r2SCAN+rVV10 gives a freestanding HfO2 membrane with (201) faces and 5 cation layers, derived from the antipolar orthorhombic Pbca polymorph (Miller indices referred to a 10.0 × 5.2 × 5.0 Å cell, clean surface) (remark: the same calculation in HSE06 missed its lab check; it may have no barrier to the lower form; only metastable; the k-mesh can miss a band edge) an ionisation energy from the bulk band edge (face with the higher vacuum level) of 7.15 eV and an ionisation energy I from bulk Ev at the face with lower E_vac of 6.81 eV.